C (carbon) in Fd-3m, +1.5% biaxial strain in the (111) plane
functional: non-SCC DFTB (tight binding)
strain energy per atom: 10.35 meV atom⁻¹
half-trace of the in-plane stress tensor (compression negative): 18.72 GPa

Ag6ZnSi in Pmm2, +2.25% biaxial strain in the (001) plane, other dimensions held
functional: PET-OMat-S (machine-learned potential)
strain energy per atom: 9.422 meV atom⁻¹
half-trace of the in-plane stress tensor (compression negative): 3.705 GPa

W2S3Se, sheet, +1% uniaxial strain along a shortest lattice vector
functional: vdW-DF-cx
strain energy per atom: 1.195 meV atom⁻¹
uniaxial stress as force per unit width (positive for tension): 1.375 N/m

w-boron nitride, -2.4% biaxial strain in the (0001) plane
functional: non-SCC DFTB (tight binding)
strain energy per atom: 18.82 meV atom⁻¹
half-trace of the in-plane stress tensor (compression negative): -21.16 GPa

Ag3Bi2SbSe6 in P-3m1, +3.6% shear strain between [1-100] and [0001]
functional: DFT (PBE)
strain energy per atom: 1.924 meV atom⁻¹
τ_shear: 0.702 GPa

Mg5ZnO6 in C2/m, +2.4% biaxial strain in the (001) plane, other dimensions held
functional: DFT (PBEsol)
strain energy per atom: 11.75 meV atom⁻¹
half-trace of the in-plane stress tensor (compression negative): 8.206 GPa

LuBi2O4Cl in P4/mmm, -1.5% biaxial strain in the (001) plane
functional: PET-OMat-S+D3(BJ) (machine-learned potential)
strain energy per atom: 5.918 meV atom⁻¹
half-trace of the in-plane stress tensor (compression negative): -3.996 GPa

beta-tridymite silica, -1% uniaxial strain along [1-100]
functional: Tersoff (force field)
strain energy per atom: 0.412 meV atom⁻¹
uniaxial stress (+ tensile, − compressive): -0.756 GPa